Crystal  System  Functional  Remark  Result
a-InGaZnO4 model prepared by cooling at 270 K/ps  O atom (bonded to 2 In, 1 Ga and 1 Zn; to 2 In and 1 Ga without the defect; 3.14 Å from the defect) at an O vacancy (charge +2; the missing O was bonded to 1 Ga and 2 Zn; nearest metals Ga at 2.0 Å, Ga at 3.0 Å, Zn at 3.0 Å, Zn at 3.0 Å and Ga at 3.1 Å)  HSE06 on r2SCAN geometries  such values missed their lab check; a learned potential made the glass; includes a lasting rearrangement of the glass  C_Q(¹⁷O) -3.13 MHz
isobutane adsorbed on α-cristobalite SiO2(101) with 4.9 single silanols per nm²  coverage 0.61 per nm², intact  rev-vdW-DF2//r2SCAN+rVV10  the same calculation in r2SCAN+rVV10 missed its lab check  E_ad (negative values indicate attraction to the surface) -0.32 eV